Calculated properties

crystal  symmetry  case  functional  remark  net spin moment of the cell [μB]  largest spin moment on one atom [μB]
Ca3Mg2Cu2P4  P-3m1  neutral Cu vacancy, 33-atom cell  hybrid DFT (HSE06)  doubtful  0.000  0.000
AlBP2  Pmn2_1  Al-site Zn, substituted fraction x = 1/8  r2SCAN+D4  doubtful  0.259  0.022
Bi3Te2S  P-3m1  Bi-site Ta (next to 3 Bi), substituted fraction x = 1/18  MS0  doubtful  0.444  0.167
β-zinc diphosphide  P2_1/c  P-site Pd (site 1 of 4), substituted fraction x = 1/32  DFT (PBEsol)  doubtful: the cell isn't fully relaxed  0.000  0.000